First-principles data

- SrPbFeBiO<sub>6</sub> (F-43m, no. 216): PET-OMat-S (machine-learned potential) (remark: not the ground state) atomic volume 14.0 Å^3/atom
- CaRhGeSi<sub>2</sub> (I4mm, no. 107): DFT-HSE06 (remark: without LO-TO splitting) highest-frequency Γ mode without LO–TO splitting 368 cm^-1